Simulation summary

1. SrCF (C2/m), -1.5% biaxial strain in the (001) plane: GW (G0W0 from HSE06) theoretical smallest valence-to-conduction band gap at the same k-point 6.893 eV